r2SCAN+rVV10 predicts that Al(NO$_{3}$)(SeO$_{3}$)·6H$_{2}$O in R3, No. 146 has a density of 2.20 g/cm^3, a decomposition energy ΔE$_{d}$ (compound minus competing phases) of 39 meV atom⁻¹ and a cohesion energy of 3.86 eV/atom.
PBE predicts that WMo$_{2}$Rh$_{6}$Zn in P2$_{1}$/m, No. 11 has a density of 12.17 g/cm^3, a decomposition energy ΔE$_{d}$ (compound minus competing phases) of 46 meV atom⁻¹, a cohesion energy of 5.87 eV/atom and a density of states at the Fermi energy of 0.60 per eV per atom.
r²SCAN predicts that Li$_{2}$GaVO$_{4}$ in I$\bar{4}$m2, No. 119 has a density of 4.73 g/cm^3, a cohesion energy of 5.07 eV/atom and a density of states at the Fermi energy of 0.253 per eV per atom.
r2SCAN+rVV10 predicts that Ba$_{2}$SrSnN in R$\bar{3}$m, No. 166 has a density of 5.20 g/cm^3, a decomposition energy ΔE$_{d}$ (compound minus competing phases) of 14 meV atom⁻¹, a cohesion energy of 3.72 eV/atom and a density of states at the Fermi energy of 0.68 per eV per atom.
PBE gives CsFeZnP$_{2}$ in P2$_{1}$/c, No. 14 a density of 4.51 g/cm^3, a decomposition energy ΔE$_{d}$ (compound minus competing phases) of 127 meV atom⁻¹ and a cohesion energy of 3.11 eV/atom.
r²SCAN predicts that Hf$_{5}$Al$_{3}$N in P6$_{3}$/mcm, No. 193 has a density of 10.33 g/cm^3, a decomposition energy ΔE$_{d}$ (compound minus competing phases) of 47 meV atom⁻¹, a cohesion energy of 6.01 eV/atom and a density of states at the Fermi energy of 0.57 per eV per atom.
r2SCAN+rVV10 gives KLi$_{2}$CuCl$_{4}$ in I$\bar{4}$2m, No. 121 a density of 2.50 g/cm^3, a decomposition energy ΔE$_{d}$ (compound minus competing phases) of 71 meV atom⁻¹ and a cohesion energy of 3.42 eV/atom.
r²SCAN predicts that monoclinic wolframite scandium orthoniobate has a density of 4.80 g/cm^3, a decomposition energy ΔE$_{d}$ (compound minus competing phases) of -54 meV atom⁻¹ and a cohesion energy of 7.00 eV/atom.
r²SCAN predicts that ZrTlGeTe in P4/nmm, No. 129 has a density of 8.39 g/cm^3, a decomposition energy ΔE$_{d}$ (compound minus competing phases) of 21 meV atom⁻¹, a cohesion energy of 4.15 eV/atom and a density of states at the Fermi energy of 0.32 per eV per atom.
r²SCAN predicts that BeTe (beryllium telluride) in F$\bar{4}$3m, No. 216 has a density of 4.99 g/cm^3 and a decomposition energy ΔE$_{d}$ (compound minus competing phases) of -465 meV atom⁻¹. Measurements on it find a density of 5.09 g/cm³ (zincblende, calculated (X-ray) density).
r²SCAN predicts that UBC (uranium boron carbide) in Cmcm, No. 63 has a density of 11.88 g/cm^3, a decomposition energy ΔE$_{d}$ (compound minus competing phases) of -57 meV atom⁻¹, a cohesion energy of 6.95 eV/atom and a density of states at the Fermi energy of 0.73 per eV per atom.
r²SCAN gives NaBa$_{2}$TcH$_{6}$ in Fm$\bar{3}$m, No. 225 a density of 4.90 g/cm^3, a decomposition energy ΔE$_{d}$ (compound minus competing phases) of -32 meV atom⁻¹ and a cohesion energy of 3.05 eV/atom.
PBE predicts that ZrB$_{2}$C$_{2}$ in Pbam, No. 55 has a density of 4.83 g/cm^3, a decomposition energy ΔE$_{d}$ (compound minus competing phases) of 184 meV atom⁻¹, a cohesion energy of 7.31 eV/atom and a density of states at the Fermi energy of 0.16 per eV per atom.
r²SCAN predicts that MgPt in Pm$\bar{3}$m, No. 221 has a density of 11.81 g/cm^3, a cohesion energy of 4.58 eV/atom and a density of states at the Fermi energy of 0.452 per eV per atom.
r²SCAN predicts that CaLaMn$_{2}$Ge$_{4}$ in I$\bar{4}$m2, No. 119 has a density of 5.76 g/cm^3, a cohesion energy of 4.08 eV/atom and a density of states at the Fermi energy of 0.332 per eV per atom.
r²SCAN predicts that Mn3Pt in P-4m2 has a density of 10.25 g/cm^3, a cohesion energy of 4.31 eV/atom and a density of states at the Fermi energy of 0.59 per eV per atom.
r²SCAN gives LuFe2Co in R-3m a density of 9.72 g/cm^3, a decomposition energy ΔE$_{d}$ (compound minus competing phases) of 36 meV atom⁻¹, a cohesion energy of 4.73 eV/atom and a density of states at the Fermi energy of 0.41 per eV per atom.
r²SCAN gives BaPt$_{4}$Ge$_{12}$ in Im$\bar{3}$, No. 204 a density of 8.97 g/cm^3, a decomposition energy ΔE$_{d}$ (compound minus competing phases) of 11 meV atom⁻¹, a cohesion energy of 4.56 eV/atom and a density of states at the Fermi energy of 0.51 per eV per atom.
r²SCAN gives Pd$_{5}$PtCu$_{2}$ in P4/nmm, No. 129 a density of 12.51 g/cm^3, a cohesion energy of 4.32 eV/atom and a density of states at the Fermi energy of 1.072 per eV per atom.
r²SCAN gives CsZn3Sn3Cl13 in P63 a density of 3.16 g/cm^3, a decomposition energy ΔE$_{d}$ (compound minus competing phases) of 30 meV atom⁻¹ and a cohesion energy of 2.94 eV/atom.
r2SCAN+U gives CrV$_{5}$O$_{6}$ in P$\bar{1}$, No. 2 a density of 5.46 g/cm^3 and a decomposition energy ΔE$_{d}$ (compound minus competing phases) of 51 meV atom⁻¹.
PBE+U predicts that ZnVO$_{3}$ in Cmcm, No. 63 has a density of 3.79 g/cm^3.
r2SCAN+U predicts that Na$_{5}$Mn$_{3}$O$_{8}$ in P1, No. 1 has a density of 4.08 g/cm^3 and a decomposition energy ΔE$_{d}$ (compound minus competing phases) of 56 meV atom⁻¹.
r2SCAN+rVV10 gives NpGeTe in I4/mmm, No. 139 a density of 9.54 g/cm^3, a decomposition energy ΔE$_{d}$ (compound minus competing phases) of 62 meV atom⁻¹, a cohesion energy of 4.67 eV/atom and a density of states at the Fermi energy of 0.45 per eV per atom.